DFT results

Crystal & Space group & System & measured & Method & Result \\
\hline
LiCa3Mg5P5S & P3m1 & - & - & r2SCAN & calculated Kane parameter E_p for the transition across the lowest direct bandgap 0.05 eV \\
Ga₂ZnSiN₄ & I4̄2m & - & - & r2SCAN+rVV10 & crystal density 5.59 g/cm^3; ΔE vs. competing phases 10 meV atom⁻¹; cohesive energy of the solid 4.83 eV per atom \\
Pt₆TaHf₂ & Cmcm & - & - & r2SCAN & modulus of elasticity in shear 73 GPa; modulus of elasticity 197 GPa \\
α-PbO2-type MgF₂ & - & - & MgF2 (P42/mnm): formation enthalpy -1123.4 kJ/mol (298 K) & HSE06 & formation energy per atom -3.7 eV per atom \\
PbCm₂S₄ & I4̄2d & wavelength: 193 & - & HSE06 & index of refraction at λ = 193 nm (HSE06) 2.13; Δn at 193 nm (HSE06 bands) 0.035 \\
Ti₂BiKO₆ & Amm2 & - & - & r2SCAN & net magnetic moment μ 0.0 μB/atom \\
Ni3Ti-type Pd₃Zr & - & - & - & r2SCAN+rVV10 & net magnetic moment μ 0.0 μB/atom \\
Al₃Li & I4/mmm & - & - & r2SCAN & crystal density 2.27 g/cm^3; ΔE vs. competing phases 31 meV atom⁻¹; cohesive energy of the solid 3.15 eV per atom; N(E_F) 0.31 per eV per atom \\
Re₄W₃Al₄NaO₂₇ & Pmc2₁ & - & - & r2SCAN & modulus of elasticity in shear 78 GPa; modulus of elasticity 192 GPa \\
wurtzite GaSb & - & - & - & r2SCAN+rVV10 & cell volume per atom 28 Å3/atom \\
NiRhIn2 & P4/mmm & - & - & r2SCAN+rVV10 & cell volume per atom 16 Å3/atom \\
WTiAs₂(101̄2) slab & P6̄m2 & - & - & PBEsol & E_surf 1.9 J m-2 \\
HfRb₂Te₂F & P3̄m1 & - & - & r2SCAN+rVV10 & reflectance difference between polarizations at 555 nm 9 points \\
MoSi2-type Al₂Fe & - & - & - & HSE06 & calculated bandgap energy 0.0 eV \\
Ru₂LaSrO₆(211) slab & Pmn2₁ & - & - & r2SCAN & E_surf 1.4 J m-2 \\
ordered Ge₀.₈₇₅Si₀.₁₂₅ & Pm & - & - & r2SCAN & B_0 71 GPa \\